Compound	Symmetry	Functional	Result
Ti6Ga2P	No. 189	DFT (r2SCAN)	cell volume per atom 15.9 Å³/atom
ZrFe5Si3	No. 176	DFT (r2SCAN)	modulus of rigidity 66 GPa; Young's modulus E 172 GPa
Gd3NCl6	No. 2	r²SCAN+rVV10	cell volume per atom 23.7 Å³/atom
Li2SnS3	C2/c	a photovoltaic cell's simulation (drift-diffusion, with HSE06's gap and AMSET on r²SCAN's bands)	PCE under a 520 nm laser 2.25 %; fill factor under 520 nm laser illumination 57 %; short-circuit current density Jsc normalized to laser irradiance at 520 nm 26 mA/W; PV cell open circuit voltage under laser light (λ = 520 nm) 1.55 V